Computed values

mTASK gives In4PAs2Sb (space group I-4) a conduction-band effective mass of 0.04 m_0.

DFT-PBEsol predicts that ordered Mg$_{0.25}$Zn$_{0.75}$Se (space group P$\bar{4}$m2, no. 115) has a conduction-band effective mass of 0.11 m_0.

DFT-PBEsol predicts that Pb$_2$S$_2$SeZn (space group C2/c, no. 15) (remark: doubtful) has a conduction-band effective mass of 0.26 m_0.

TPSS gives Cs$_2$Mg$_2$PSb (space group P4mm, no. 99) a conduction-band effective mass of 0.35 m_0.

EV93 gives Cs2MgI4 (space group I4/mmm) a conduction-band effective mass of 0.50 m_0.

DFT-HSE06 gives Br$_2$Cl$_2$I$_4$K$_3$Rb (space group P1, no. 1) a conduction-band effective mass of 0.85 m_0.

DFT-HSE06 gives Ag$_2$I$_6$InY (space group R3, no. 146) a conduction-band effective mass of 0.54 m_0.

DFT-HSE06 gives Ca$_2$NF (calcium nitride fluoride) (space group Fd$\bar{3}$m, no. 227) a conduction-band effective mass of 0.43 m_0.

DFT-HSE06 gives As$_4$HgIn$_4$S (space group R3m, no. 160) a conduction-band effective mass of 0.03 m_0.

DFT (LDA) gives AsCaFZn (space group P4/nmm, no. 129) a conduction-band effective mass of 0.23 m_0.

r²SCAN+D3(BJ) predicts that ordered In$_{0.5}$Ga$_{0.5}$Se (space group R3m, no. 160) has a conduction-band effective mass of 0.13 m_0.

DFT-r2SCAN gives AsCs$_2$Mg$_2$Sb (space group P4mm, no. 99) a conduction-band effective mass of 0.36 m_0.

EV93 gives Pb2Sn2Te2SSe (space group Cm) a conduction-band effective mass of 0.18 m_0.

HSE06+D3(BJ) gives Sn2SiGeSe8 (space group P-1) a conduction-band effective mass of 0.33 m_0.

DFT-r2SCAN gives BaIn2O4 (space group P21/m) a conduction-band effective mass of 0.34 m_0.

DFT-PBEsol predicts that RaSnCl3F3 (space group P1) has a conduction-band effective mass of 0.58 m_0.

LAK gives AcCsSeTe (space group R3m, no. 160) a conduction-band effective mass of 0.59 m_0.

DFT-PBEsol predicts that As$_2$SiSr (space group I$\bar{4}$2d, no. 122) has a conduction-band effective mass of 0.38 m_0.

DFT-r2SCAN predicts that GePt$_2$SnZr$_2$ (space group R3m, no. 160) has a conduction-band effective mass of 0.96 m_0.

DFT-r2SCAN gives LuO$_8$ScTa$_2$ (space group C2, no. 5) (remark: doubtful) a conduction-band effective mass of 1.58 m_0.

SOGGA gives AuCl$_2$IK$_4$ (space group P2/m, no. 10) a conduction-band effective mass of 0.57 m_0.

r²SCAN+D3(BJ) gives AlAuS$_2$ (space group I$\bar{4}$2d, no. 122) a conduction-band effective mass of 0.20 m_0.

DFT-PBEsol predicts that GaHNaSb (space group P3m1, no. 156) has a conduction-band effective mass of 0.22 m_0.

HLE17 predicts that MgSeTe$_3$Zn$_3$ (space group R3m, no. 160) has a conduction-band effective mass of 0.16 m_0.

r²SCAN+D3(BJ) gives CsRbLi2S2 (space group P4mm) (remark: doubtful) a conduction-band effective mass of 0.67 m_0.

DFT (LDA) predicts that Bi$_2$S$_4$Sr (space group R$\bar{3}$m, no. 166) has a conduction-band effective mass of 0.25 m_0.

DFT-PBEsol gives I$_6$InK$_3$Tl$_2$ (space group Cm, no. 8) a conduction-band effective mass of 0.34 m_0.

r²SCAN+D3(BJ) gives H$_2$ILu (space group R$\bar{3}$m, no. 166) a conduction-band effective mass of 1.62 m_0.

mBEEF gives Al$_2$GaN$_4$Sc (space group Pm, no. 6) a conduction-band effective mass of 0.29 m_0.

TASK gives Ag$_4$Se$_4$Ti (space group I$\bar{4}$2m, no. 121) a conduction-band effective mass of 2.22 m_0.

DFT (LDA) gives Rb5AuI4 (space group I4/mmm) a conduction-band effective mass of 0.49 m_0.

optPBE-vdW gives Ba$_2$CaPbSe$_4$ (space group P2/m, no. 10) (remark: doubtful) a conduction-band effective mass of 0.48 m_0.